Simulation summary

At the PBEsol level, a neutral K-site vacancy in KHg2 (Imma, No. 74) (calculated in a cell of 24 atoms) shows a N(E) within ~0.4 eV of EF of 0.465 states/eV per atom.